According to ωB97M-V/SMD//B3LYP-D4, Ge–O bond cleavage in GeH(SiH3)2-OH (a cluster model of SiGe) by HF2⁻ in aqueous solution (3 additional explicit H₂O, etchant at 1 mol L⁻¹, associative reaction path) (remark: this method missed its lab check; no saddle was found, so a constrained structure stands in for it) has a TS1 electronic energy relative to the free reactants (Ge-F bond forms) of -5.5 kJ/mol and a third-step (Ge–O bond scission) transition-state electronic energy relative to the reactants at infinite separation of -31.1 kJ/mol.
At the ωB97M-V/SMD//B3LYP-D4 level, F⁻-induced Si–Si bond scission in the silicon model cluster SiF3–SiH(SiH3)2 in water (3 additional explicit H₂O, etchant at 1 mol L⁻¹, associative reaction path) (remark: this method missed its lab check; no saddle was found, so a constrained structure stands in for it) shows a TS1 electronic energy relative to the free reactants (Si-F bond forms) of -37.7 kJ/mol.
According to ωB97M-V/SMD//B3LYP-D4, the aqueous-phase H2SO5 oxidation of the Si(SiH3)2F-SiH3 cluster model of Si at its Si-Si bond (microsolvated by 3 additional waters, 1 M etchant with its components preassociated, oxidation via a stepwise route) (remark: this method missed its lab check; the vibrations don't confirm a saddle) has a relative electronic energy of TS1 (Si–O formation and H transfer, separated reactants set to zero) of 25.2 kJ/mol.
At the ωB97M-V/SMD//B3LYP-D4 level, In–O bond cleavage in In(OH)F(H2O)-OIn(OH)2(H2O) (a cluster model of In2O3) by HF2⁻ in aqueous solution (3 extra explicit H2O, [etchant] = 1 M, incoming ligand coordinates to the metal first) (remark: this method missed its lab check; includes the metal's uptake of water; the metal may hold too few waters; forms with a further bridge, which can be much lower, were left out) shows a TS1 electronic energy relative to the free reactants (In-F bond forms) of -125.2 kJ/mol, an electronic energy change from the separated reactants to the first intermediate (metal bearing a new group other than water, bond still intact) of -176.7 kJ/mol, an electronic energy change from the separated reactants to the second transition state, in which a new In–F bond is formed of -128.8 kJ/mol, an electronic energy of IM2 (uncleaved, with a new non-water group attached to the metal) relative to the sum of the isolated reactant energies of -172.9 kJ/mol and a third-step (In–O bond scission) transition-state electronic energy relative to the reactants at infinite separation of -116.8 kJ/mol.
According to ωB97M-V/SMD//B3LYP-D4, the aqueous oxidation of the Si-Si bond of SiF3-SiH3 (a cluster model of silicon) by HO2⁻ (3 further explicit waters, etchant at 1 mol/L, multistep oxidation) (remark: this method missed its lab check) has a ΔE_elec of TS1 (Si–O formation, 2 H transfers) vs. separated reactants of -31.0 kJ/mol, a ΔE_el (separated reactants → INT1 adduct) of -134.5 kJ/mol, an electronic energy of the second transition state relative to the separated reactants (Si-O forms and 3 H transfers) of -60.8 kJ/mol, an electronic energy of the second intermediate (adduct) relative to the isolated reactants of -105.2 kJ/mol and a third-step (Si–O bond scission) transition-state electronic energy relative to the reactants at infinite separation of -102.1 kJ/mol.
According to ωB97M-V/SMD//B3LYP-D4, the oxidation of the Ge–Si bond in GeH2(OH)-SiH3 (a cluster model of SiGe) by aqueous H2O2 in the presence of HF (microsolvated by 3 additional waters, 1 M etchant with its components preassociated, oxidation via a stepwise route) (remark: this method missed its lab check; no saddle was found, so a constrained structure stands in for it) has a TS1 electronic energy relative to the free reactants (Si-F bond forms) of 28.4 kJ/mol.